Q: What does DFT-r2SCAN give for GaCo₃Ta₂ in #194?
A: The interband ε_2 at 3 eV is 16 and the interband ε_2 at 5 eV is 9.4.

Q: What does DFT-r2SCAN give for GaZr₄Ge in #97?
A: The interband ε_2 at 3 eV is 14 and the interband ε_2 at 5 eV is 10.

Task: estimate the DFT-r2SCAN result for RuCrVTa in #99.
Answer: interband ε_2 at 3 eV 28 and interband ε_2 at 5 eV 13

Task: estimate the DFT-r2SCAN result for Ga₂Pt₃Mg₃ in #193.
Answer: interband ε_2 at 0.5 eV 146, interband ε_2 at 0.75 eV 75, interband ε_2 at 1 eV 41, interband ε_2 at 1.25 eV 41, interband ε_2 at 1.5 eV 32 and interband ε_2 at 2 eV 12

Q: What does DFT-r2SCAN give for Al₅Zn₂Hf₄ in #10?
A: The interband ε_2 at 3 eV is 16 and the interband ε_2 at 5 eV is 11.

Q: What does DFT-r2SCAN give for PdMg₈ in #139?
A: The interband ε_2 at 3 eV is 4.2 and the interband ε_2 at 5 eV is 1.3.

Q: What does DFT-r2SCAN give for Sn₇Co₂Y₃ in #65?
A: The interband ε_2 at 0.5 eV is 38, the interband ε_2 at 0.75 eV is 28, the interband ε_2 at 1 eV is 27, the interband ε_2 at 1.25 eV is 26, the interband ε_2 at 1.5 eV is 27 and the interband ε_2 at 2 eV is 25.

Task: estimate the DFT-r2SCAN result for CePtAl5 in P4/mmm.
Answer: interband ε_2 at 0.5 eV 57, interband ε_2 at 0.75 eV 41, interband ε_2 at 1 eV 27, interband ε_2 at 1.25 eV 21, interband ε_2 at 1.5 eV 23 and interband ε_2 at 2 eV 21

Q: What does DFT-r2SCAN give for Sn₂VNb₄ in #166?
A: The interband ε_2 at 3 eV is 21 and the interband ε_2 at 5 eV is 12.

Task: estimate the DFT-r2SCAN result for Zn₅Ni₆Ge in #65.
Answer: interband ε_2 at 0.5 eV 44, interband ε_2 at 0.75 eV 19, interband ε_2 at 1 eV 13, interband ε_2 at 1.25 eV 14, interband ε_2 at 1.5 eV 15 and interband ε_2 at 2 eV 11

Q: What does DFT-r2SCAN give for InFeTi₂ in #123?
A: The interband ε_2 at 0.5 eV is 39, the interband ε_2 at 0.75 eV is 33, the interband ε_2 at 1 eV is 30, the interband ε_2 at 1.25 eV is 27, the interband ε_2 at 1.5 eV is 25 and the interband ε_2 at 2 eV is 21.

Task: estimate the DFT-r2SCAN result for TiHg2Cd in P4/mmm.
Answer: interband ε_2 at 3 eV 24 and interband ε_2 at 5 eV 5.4

Task: estimate the r²SCAN+rVV10 result for BiInPd in #63.
Answer: interband ε_2 at 0.5 eV 40, interband ε_2 at 0.75 eV 33, interband ε_2 at 1 eV 36, interband ε_2 at 1.25 eV 29, interband ε_2 at 1.5 eV 30 and interband ε_2 at 2 eV 23

Q: What does r²SCAN+rVV10 give for CaBaAs in #139?
A: The interband ε_2 at 0.5 eV is 2.2, the interband ε_2 at 0.75 eV is 2.5, the interband ε_2 at 1 eV is 5.2, the interband ε_2 at 1.25 eV is 5.2, the interband ε_2 at 1.5 eV is 3.8 and the interband ε_2 at 2 eV is 3.8.

Task: estimate the r²SCAN+U result for quadruple perovskite Mn₄Cu₃CeO₁₂.
Answer: interband ε_2 at 0.5 eV 11, interband ε_2 at 0.75 eV 5.9, interband ε_2 at 1 eV 5.9, interband ε_2 at 1.25 eV 3.7, interband ε_2 at 1.5 eV 4.9 and interband ε_2 at 2 eV 4.4

Q: What does DFT-r2SCAN give for Al₃Cu₇ in #12?
A: The interband ε_2 at 3 eV is 12 and the interband ε_2 at 5 eV is 6.8.

Task: estimate the DFT-r2SCAN result for NbRuPtZn in I-4m2.
Answer: interband ε_2 at 0.5 eV 17, interband ε_2 at 0.75 eV 16, interband ε_2 at 1 eV 19, interband ε_2 at 1.25 eV 20, interband ε_2 at 1.5 eV 26 and interband ε_2 at 2 eV 29

Task: estimate the DFT-r2SCAN result for ZnCuScY in #216.
Answer: interband ε_2 at 0.5 eV 41, interband ε_2 at 0.75 eV 26, interband ε_2 at 1 eV 18, interband ε_2 at 1.25 eV 14, interband ε_2 at 1.5 eV 15 and interband ε_2 at 2 eV 10

Q: What does DFT-r2SCAN give for CaNi3B2 in P6422?
A: The interband ε_2 at 0.5 eV is 95, the interband ε_2 at 0.75 eV is 48, the interband ε_2 at 1 eV is 31, the interband ε_2 at 1.25 eV is 23, the interband ε_2 at 1.5 eV is 23 and the interband ε_2 at 2 eV is 22.

Task: estimate the DFT-r2SCAN result for ZnLa₄GeO in #63.
Answer: interband ε_2 at 3 eV 9.5 and interband ε_2 at 5 eV 6.0

Q: What does DFT-r2SCAN give for Ba4MgAg3 in Pmm2?
A: The interband ε_2 at 0.5 eV is 52, the interband ε_2 at 0.75 eV is 46, the interband ε_2 at 1 eV is 33, the interband ε_2 at 1.25 eV is 22, the interband ε_2 at 1.5 eV is 13 and the interband ε_2 at 2 eV is 7.2.

Q: What does DFT-r2SCAN give for TaVW6 in P4/mmm?
A: The interband ε_2 at 3 eV is 20 and the interband ε_2 at 5 eV is 20.

Task: estimate the DFT-r2SCAN result for Ca2Ir4GeP3 in P-4m2.
Answer: interband ε_2 at 3 eV 9.8 and interband ε_2 at 5 eV 7.2

Q: What does DFT-r2SCAN give for AlAgCu in #107?
A: The interband ε_2 at 0.5 eV is 13, the interband ε_2 at 0.75 eV is 20, the interband ε_2 at 1 eV is 37, the interband ε_2 at 1.25 eV is 35, the interband ε_2 at 1.5 eV is 17 and the interband ε_2 at 2 eV is 11.

Task: estimate the r²SCAN+rVV10 result for HfYCa₂Sb₄ in #10.
Answer: interband ε_2 at 0.5 eV 16, interband ε_2 at 0.75 eV 16, interband ε_2 at 1 eV 14, interband ε_2 at 1.25 eV 16, interband ε_2 at 1.5 eV 13 and interband ε_2 at 2 eV 10

Q: What does DFT-r2SCAN give for MgRhPt2 in P4/mmm?
A: The interband ε_2 at 3 eV is 11 and the interband ε_2 at 5 eV is 4.8.

Task: estimate the DFT-r2SCAN result for PdCu₄S₄ in #121.
Answer: interband ε_2 at 0.5 eV 86, interband ε_2 at 0.75 eV 46, interband ε_2 at 1 eV 25, interband ε_2 at 1.25 eV 11, interband ε_2 at 1.5 eV 5.2 and interband ε_2 at 2 eV 3.2

Q: What does DFT-r2SCAN give for Ni₄YSb₂ in #136?
A: The interband ε_2 at 0.5 eV is 76, the interband ε_2 at 0.75 eV is 47, the interband ε_2 at 1 eV is 28, the interband ε_2 at 1.25 eV is 22, the interband ε_2 at 1.5 eV is 18 and the interband ε_2 at 2 eV is 15.

Q: What does DFT-r2SCAN give for In₄Ni₂Mg in #166?
A: The interband ε_2 at 3 eV is 12 and the interband ε_2 at 5 eV is 4.9.

Q: What does DFT-r2SCAN give for AuCoNb₂ in #123?
A: The interband ε_2 at 3 eV is 16 and the interband ε_2 at 5 eV is 9.7.

Task: estimate the DFT-r2SCAN result for ZrYP₂ in #166.
Answer: interband ε_2 at 0.5 eV 10, interband ε_2 at 0.75 eV 6.7, interband ε_2 at 1 eV 6.6, interband ε_2 at 1.25 eV 5.4, interband ε_2 at 1.5 eV 5.6 and interband ε_2 at 2 eV 7.2

Task: estimate the DFT-r2SCAN result for TiZrAs in #139.
Answer: interband ε_2 at 0.5 eV 47, interband ε_2 at 0.75 eV 31, interband ε_2 at 1 eV 30, interband ε_2 at 1.25 eV 29, interband ε_2 at 1.5 eV 26 and interband ε_2 at 2 eV 18